DFT (LDA) run on B4PAsSb2 in Pmm2, arsenic-site tellurium (Te_As), 1 in 8 (remark: doubtful: it includes the strain energy of another functional's geometry) finished: substitution energy E_sub = 1.7 eV
DFT-HSE06 run on Hf5VNb2Co4 in I4/mmm (remark: doubtful: it includes the strain energy of another functional's geometry) finished: formation energy from the elements = -0.2 eV atom⁻¹
PET-OMat-S (machine-learned potential) run on ZrTi3Pd12 in P4/mmm, neutral Zr-on-Pd antisite (site 1 of 5), 32-atom cell, from the pure elements finished: defect formation energy = 2.0 eV
DFT-PBEsol run on LaYRh2Ge4 in C2/m, neutral Rh vacancy, 32-atom cell finished: DOS within ~0.4 eV of EF = 0.441 states/eV per atom
DFT-HSE06 run on WMo2C3 in P-62m finished: DOS within ~0.4 eV of EF = 0.148 states/eV per atom
SevenNet-l3i5 (machine-learned potential) run on EuTiO3Cl in C2/m finished: formation energy from the elements = -2.8 eV atom⁻¹
MACE-MPA-0 (machine-learned potential) run on MgIrGe in P4/nmm (remark: without LO-TO splitting) finished: top zone-centre optical mode = 290 1/cm
DFT-r2SCAN run on Hf3TaRu2 in P4/mmm finished: DOS within ~0.4 eV of EF = 0.585 states/eV per atom